{"compound": "TiSi2", "space_group": "Fddd", "system": "Ti vacancy, with a the shortest axis and c the longest", "method": "r²SCAN", "remark": "not checked against measurements", "migration volume (along c) [Å³]": 8.4, "Vineyard attempt frequency (along c) [THz]": 31, "magnitude of the saddle's imaginary frequency (along c) [THz]": 4.7}
{"compound": "methylated amorphous SiO2 with 2.8 Si-CH3/nm² and 1.4 OH/nm² (model of SiOCH)", "system": "reaction O-H* + Mo(NtBu)2(NMe2)2 → O-Mo(NtBu)2(NMe2)* + HNMe2 (Mo(NtBu)2(NMe2)2 = bis(tert-butylimido)bis(dimethylamido)molybdenum), 1.45 nm² of surface per supercell", "method": "rev-vdW-DF2//r2SCAN+rVV10", "remark": "not checked against measurements; one patch of a glass that a learned potential made; the slab may have a lower form", "reaction energy (from the separated reactants to the adsorbed products) [eV]": -1.60, "reaction energy (from the separated reactants to the separated products) [eV]": -0.85, "desorption energy of the gaseous product [eV]": 0.75}
{"compound": "bixbyite diindium trioxide", "system": "Al_{In}-C_{O} pair, charge +2, C1 symmetry, local vibrational mode: the highest of 7", "method": "PBEsol at r2SCAN's lattice", "remark": "its lab check passed, but had no case like this; the structure may be metastable in r2SCAN", "harmonic wavenumber [cm-1]": 1371}
{"compound": "hydrogen-terminated silicon (110) surface with one H atom on each topmost Si", "system": "reaction Si-H* + SiH3Cl → Si-Cl* + SiH4, 1.25 nm² of surface per supercell", "method": "optB88-vdW//r2SCAN+rVV10", "remark": "not checked against measurements", "reaction energy (from the separated reactants to the adsorbed products) [eV]": -0.29, "reaction energy (from the separated reactants to the separated products) [eV]": -0.11, "desorption energy of the gaseous product [eV]": 0.18}
{"compound": "SiFN(CH3)2 adsorbed on the Si-terminated (112) surface of tetragonal WSi2", "method": "rev-vdW-DF2", "net Bader charge on the adsorbate [e]": -0.30, "work function change on adsorption (one adsorbate per 1.24 nm²) [eV]": -0.71, "highest harmonic wavenumber of the adsorbate [cm-1]": 3029}
{"compound": "Si-doped tetragonal Hf0.5Zr0.5O2 (P42/nmc) with 6.25% of the cation sites substituted", "system": "epitaxially strained to the (111) plane of the polar phase at -2% biaxial strain, in its own lowest-energy orientation, single Hf15Zr15Si2O64 SQS", "method": "r2SCAN+rVV10", "remark": "not checked against measurements; the tetragonal cell is distorted, and is tetragonal only on average", "mean optical permittivity": 4.77}
{"compound": "gas-phase reaction GeH3(NEt2) → GeH2 + HNEt2", "method": "CCSD(T)//PBE0-D3(BJ)", "remark": "not checked against measurements", "reaction enthalpy at 298 K [kJ/mol]": 143.6}
{"compound": "W4 cluster on W(110)", "system": "most stable configuration found, no reaction with the surface", "method": "PBEsol", "remark": "the same calculation in r2SCAN+rVV10 missed its lab check", "binding energy per atom against isolated adatoms (positive if bound) [eV]": 0.50, "energy to detach one atom as an isolated adatom [eV]": 1.11, "energy per atom relative to the bulk metal [eV]": 1.01, "binding energy per atom against free atoms (positive if bound) [eV]": 8.13, "energy to split into adsorbed clusters of 2 and 2 atoms [eV]": 1.31}
{"compound": "OH-terminated amorphous Al2O3 (7.2 OH nm⁻²)", "system": "reaction Mo(CO)6 → Mo(CO)5* + CO at a full inhibitor layer of butylamine (bound by BuNH2 + OH* → C4H10N* + H2O; 3.6 per nm²), 1.11 nm² of surface per supercell", "method": "optB88-vdW//r2SCAN+rVV10", "remark": "not checked against measurements; one patch of a glass that a learned potential made; the separated products may be too high; the slab has a lower form", "reaction energy (from the separated reactants to the separated products) [eV]": 0.61}
{"compound": "gas-phase EI fragmentation BCl3(AsH3) + e⁻ → [BCl2(AsH3)]⁺ + Cl + 2e⁻", "method": "ωB97M-V//ωB97X-D3(BJ)", "remark": "not checked against measurements", "thermochemical threshold energy at 0 K [eV]": 10.58}
{"compound": "clean β-Si3N4(0001) slab", "system": "Al atom (bonded to 3 N of the surface) of reacted AlMe3 (split into Al (on N) and 3 × CH3 (on Si)), coverage 0.67 × 10¹⁴ cm⁻²", "method": "HSE06 ΔSCF on r2SCAN+rVV10 geometries", "remark": "not checked against measurements; the surface is metastable, as it has a lower form; other products may be lower", "core-level Al 2p3/2 binding-energy shift (relative to Al bonded to 3 C in gaseous AlMe3) [eV]": 0.99}
{"compound": "an extra Co atom in organosilicate glass (SiCOH) with two methyl groups to three Si", "system": "mean over cells' lowest sites", "method": "PBEsol on r2SCAN geometries", "remark": "not checked against measurements; the glass is a bond-switching model", "transition level above valence band (+2/+1) [eV]": 1.03, "transition level above valence band (+1/0) [eV]": 3.52, "transition level above valence band (0/-1) [eV]": 4.39}